DFT results

- am-InGaZnO4, O atom (bonded to 1 In, 1 Ga and 1 Zn; 3.83 Å from the defect) at interstitial H (charge -1; as H on metal; nearest metals Ga at 1.6 Å, Zn at 1.8 Å, Zn at 2.9 Å, Ga at 3.1 Å and Zn at 3.5 Å): r2SCAN (remark: not checked against measurements; a learned potential made the glass; usually not the lowest form at this charge; includes a lasting rearrangement of the glass; without the cell's charged background, about 0.2 eV higher per unit of positive charge; with the core hole its sign may differ) initial-state O 1s binding-energy shift (relative to its element's mean in the defect-free film) -0.24 eV, initial-state O 1s binding-energy shift (relative to the same atom without the defect) 0.00 eV
- amorphous indium gallium zinc oxide with an atomic ratio of In:Ga:Zn = 1:1:4, O atom (bonded to 2 Ga and 1 Zn; 2.85 Å from the defect) at interstitial H (charge -1; as a hydroxyl; nearest metals Zn at 2.4 Å, Zn at 2.6 Å, Zn at 2.6 Å, Ga at 2.7 Å and In at 2.7 Å): r2SCAN (remark: not checked against measurements; a learned potential made the glass; the structure isn't a minimum in HSE06; it may ionize in a larger cell; metals trap two of the electrons, and in HSE06 such forms are almost never as stable as charge +1; without the cell's charged background, about 0.2 eV higher per unit of positive charge; with the core hole its sign may differ) initial-state O 1s binding-energy shift (relative to its element's mean in the defect-free film) 0.20 eV, initial-state O 1s binding-energy shift (relative to the same atom without the defect) 0.02 eV
- amorphous indium gallium zinc oxide with an atomic ratio of In:Ga:Zn = 2:1:1, O atom (bonded to 1 In, 1 Ga and 1 Zn; 2.93 Å from the defect) at an O vacancy holding two H (charge +2; as one H on metal and a hydroxyl; the missing O was bonded to 4 In; nearest metals In at 2.0 Å, In at 2.3 Å, In at 2.4 Å, In at 2.7 Å and In at 3.6 Å): r2SCAN (remark: not checked against measurements; a learned potential made the glass; without the cell's charged background, about 0.2 eV higher per unit of positive charge; with the core hole its sign may differ) initial-state O 1s binding-energy shift (relative to its element's mean in the defect-free film) -0.11 eV, initial-state O 1s binding-energy shift (relative to the same atom without the defect) 0.13 eV
- amorphous indium gallium zinc oxide with an atomic ratio of In:Ga:Zn = 2:3:1, O atom (bonded to 2 In and 1 Ga; 3.23 Å from the defect) at an O vacancy (charge +2; the missing O was bonded to 1 In and 2 Ga; nearest metals Ga at 2.2 Å, In at 2.3 Å, Ga at 2.4 Å, Ga at 3.4 Å and Zn at 3.5 Å): r2SCAN (remark: not checked against measurements; a learned potential made the glass; without the cell's charged background, about 0.2 eV higher per unit of positive charge; with the core hole its sign may differ) initial-state O 1s binding-energy shift (relative to its element's mean in the defect-free film) 0.24 eV, initial-state O 1s binding-energy shift (relative to the same atom without the defect) 0.24 eV
- amorphous indium gallium zinc oxide with an atomic ratio of In:Ga:Zn = 1:3:2, O atom (bonded to 1 In and 3 Zn; 3.03 Å from the defect) at an O vacancy holding two H (charge 0; as two H on metals; the missing O was bonded to 2 In and 1 Ga; nearest metals In at 1.8 Å, Ga at 1.8 Å, In at 2.3 Å, Ga at 3.1 Å and Ga at 3.2 Å): r2SCAN (remark: not checked against measurements; a learned potential made the glass; with the core hole its sign may differ) initial-state O 1s binding-energy shift (relative to its element's mean in the defect-free film) -0.22 eV, initial-state O 1s binding-energy shift (relative to the same atom without the defect) 0.00 eV
- amorphous In-Ga-Zn oxide (In:Ga:Zn = 4:1:1), O atom (bonded to 3 In; 3.06 Å from the defect) at an O vacancy (charge 0; the missing O was bonded to 1 In, 1 Ga and 2 Zn; nearest metals Ga at 1.6 Å, In at 1.7 Å, Zn at 2.4 Å, Zn at 2.5 Å and Zn at 3.5 Å): r2SCAN (remark: not checked against measurements; a learned potential made the glass; with the core hole its sign may differ) initial-state O 1s binding-energy shift (relative to its element's mean in the defect-free film) -0.24 eV, initial-state O 1s binding-energy shift (relative to the same atom without the defect) 0.15 eV
- amorphous ternary oxide containing indium and zinc in a mole ratio of 1 to 5, O atom (bonded to 1 In and 3 Zn; 3.04 Å from the defect) at an O vacancy holding one H (charge -1; as H on metal; the missing O was bonded to 4 Zn; nearest metals Zn at 1.8 Å, Zn at 1.9 Å, Zn at 2.4 Å, Zn at 2.6 Å and Zn at 3.2 Å): r2SCAN (remark: not checked against measurements; a learned potential made the glass; it may ionize in a larger cell; metals trap two of the electrons, and in HSE06 such forms are almost never as stable as charge +1; without the cell's charged background, about 0.2 eV higher per unit of positive charge; with the core hole its sign may differ) initial-state O 1s binding-energy shift (relative to its element's mean in the defect-free film) -0.12 eV, initial-state O 1s binding-energy shift (relative to the same atom without the defect) 0.04 eV
- amorphous indium gallium zinc oxide with an atomic ratio of In:Ga:Zn = 5:1:3, O atom (bonded to 3 In and 1 Ga; 3.13 Å from the defect) at an O vacancy (charge 0; the missing O was bonded to 3 In and 1 Zn; nearest metals In at 1.7 Å, In at 1.8 Å, In at 2.7 Å, Zn at 2.7 Å and In at 3.6 Å): r2SCAN (remark: not checked against measurements; a learned potential made the glass; with the core hole its sign may differ) initial-state O 1s binding-energy shift (relative to its element's mean in the defect-free film) -0.14 eV, initial-state O 1s binding-energy shift (relative to the same atom without the defect) 0.09 eV
- amorphous ternary oxide containing indium and gallium in a mole ratio of 1 to 5, O atom (bonded to 3 Ga; 2.71 Å from the defect) at interstitial H (charge -1; as a hydroxyl; nearest metals Ga at 2.4 Å, Ga at 2.4 Å, In at 2.5 Å, In at 2.6 Å and Ga at 3.0 Å): r2SCAN (remark: not checked against measurements; a learned potential made the glass; metals trap two of the electrons, and in HSE06 such forms are almost never as stable as charge +1; without the cell's charged background, about 0.2 eV higher per unit of positive charge; with the core hole its sign may differ) initial-state O 1s binding-energy shift (relative to its element's mean in the defect-free film) 0.53 eV, initial-state O 1s binding-energy shift (relative to the same atom without the defect) -0.20 eV
- amorphous In-Ga-Zn oxide (In:Ga:Zn = 2:2:1), O atom (of a hydroxyl; neighbours Ga at 1.91 Å (which has 5 O), Zn at 2.08 Å (5 O); H at 0.971 Å; 0.97 Å from the defect) at interstitial H (charge +1; as a hydroxyl; nearest metals Ga at 2.4 Å, Zn at 2.5 Å, Ga at 2.5 Å, Ga at 2.8 Å and In at 2.9 Å): r2SCAN (remark: not checked against measurements; a learned potential made the glass; includes a lasting rearrangement of the glass; without the cell's charged background, about 0.2 eV higher per unit of positive charge; with the core hole its sign may differ) initial-state O 1s binding-energy shift (relative to its element's mean in the defect-free film) 0.23 eV, initial-state O 1s binding-energy shift (relative to the same atom without the defect) 0.62 eV
- amorphous In-Ga-Zn oxide (In:Ga:Zn = 3:1:1), O atom (neighbours In at 2.15 Å (which has 5 O), In at 2.25 Å (6 O), In at 2.27 Å (6 O), In at 2.52 Å (6 O); 2.76 Å from the defect) at interstitial H (charge -1; as H on metal; nearest metals Zn at 1.7 Å, In at 1.9 Å, In at 3.0 Å, In at 3.3 Å and Ga at 3.4 Å): r2SCAN (remark: not checked against measurements; a learned potential made the glass; usually not the lowest form at this charge; without the cell's charged background, about 0.2 eV higher per unit of positive charge; with the core hole its sign may differ) initial-state O 1s binding-energy shift (relative to its element's mean in the defect-free film) -0.61 eV, initial-state O 1s binding-energy shift (relative to the same atom without the defect) -0.49 eV
- amorphous ternary oxide containing indium and gallium in a mole ratio of 3 to 1, O atom (bonded to 1 In and 2 Ga; 3.73 Å from the defect) at interstitial H (charge -1; as a hydroxyl; nearest metals In at 2.6 Å, In at 2.6 Å, In at 2.7 Å, Ga at 2.8 Å and Ga at 2.9 Å): r2SCAN (remark: not checked against measurements; a learned potential made the glass; it may ionize in a larger cell; metals trap two of the electrons, and in HSE06 such forms are almost never as stable as charge +1; without the cell's charged background, about 0.2 eV higher per unit of positive charge; with the core hole its sign may differ) initial-state O 1s binding-energy shift (relative to its element's mean in the defect-free film) 0.33 eV, initial-state O 1s binding-energy shift (relative to the same atom without the defect) 0.00 eV
- amorphous indium gallium zinc oxide with an atomic ratio of In:Ga:Zn = 1:1:2, O atom (bonded to 1 In, 1 Ga and 1 Zn; 3.11 Å from the defect) at an O vacancy holding one H (charge +1; as H on metal; the missing O was bonded to 1 In, 1 Ga and 2 Zn; nearest metals In at 2.0 Å, Zn at 2.3 Å, Zn at 2.4 Å, Ga at 2.7 Å and Zn at 3.5 Å): r2SCAN (remark: not checked against measurements; a learned potential made the glass; includes a lasting rearrangement of the glass; without the cell's charged background, about 0.2 eV higher per unit of positive charge; with the core hole its sign may differ) initial-state O 1s binding-energy shift (relative to its element's mean in the defect-free film) 0.17 eV, initial-state O 1s binding-energy shift (relative to the same atom without the defect) -0.19 eV
- amorphous indium gallium zinc oxide with an atomic ratio of In:Ga:Zn = 4:2:3, O atom (bonded to 1 Ga and 3 Zn; 2.63 Å from the defect) at an O vacancy (charge 0; the missing O was bonded to 2 In and 2 Zn; nearest metals In at 1.7 Å, In at 2.2 Å, Zn at 2.2 Å, Zn at 2.6 Å and In at 3.4 Å): r2SCAN (remark: not checked against measurements; a learned potential made the glass; with the core hole its sign may differ) initial-state O 1s binding-energy shift (relative to its element's mean in the defect-free film) 0.53 eV, initial-state O 1s binding-energy shift (relative to the same atom without the defect) 0.40 eV
- am-Ga2O3, O atom (bonded to 3 Ga; 2.79 Å from the defect) at interstitial H (charge -1; as H on metal; nearest metals Ga at 1.6 Å, Ga at 2.0 Å, Ga at 2.7 Å, Ga at 2.8 Å and Ga at 3.2 Å): r2SCAN (remark: not checked against measurements; a learned potential made the glass; usually not the lowest form at this charge; without the cell's charged background, about 0.2 eV higher per unit of positive charge; with the core hole its sign may differ) initial-state O 1s binding-energy shift (relative to its element's mean in the defect-free film) 0.66 eV, initial-state O 1s binding-energy shift (relative to the same atom without the defect) 0.14 eV
- amorphous indium gallium zinc oxide with an atomic ratio of In:Ga:Zn = 3:1:2, O atom (bonded to 2 In and 2 Zn; 3.47 Å from the defect) at interstitial H (charge -1; as H on metal; nearest metals Ga at 1.6 Å, In at 2.2 Å, Zn at 3.2 Å, Zn at 3.3 Å and Zn at 3.3 Å): r2SCAN (remark: not checked against measurements; a learned potential made the glass; usually not the lowest form at this charge; without the cell's charged background, about 0.2 eV higher per unit of positive charge; with the core hole its sign may differ) initial-state O 1s binding-energy shift (relative to its element's mean in the defect-free film) 0.30 eV, initial-state O 1s binding-energy shift (relative to the same atom without the defect) 0.19 eV
- amorphous ternary oxide containing gallium and zinc in a mole ratio of 1 to 5, O atom (of a hydroxyl; neighbours Zn at 1.98 Å (which has 4 O), Zn at 2.02 Å (4 O), Zn at 2.06 Å (4 O); H at 0.970 Å; 0.97 Å from the defect) at interstitial H (charge -1; as a hydroxyl; nearest metals Zn at 2.5 Å, Zn at 2.5 Å, Zn at 2.6 Å, Zn at 2.6 Å and Zn at 3.1 Å): r2SCAN (remark: not checked against measurements; a learned potential made the glass; metals trap two of the electrons, and in HSE06 such forms are almost never as stable as charge +1; includes a lasting rearrangement of the glass; without the cell's charged background, about 0.2 eV higher per unit of positive charge; with the core hole its sign may differ) initial-state O 1s binding-energy shift (relative to its element's mean in the defect-free film) 1.22 eV, initial-state O 1s binding-energy shift (relative to the same atom without the defect) 1.43 eV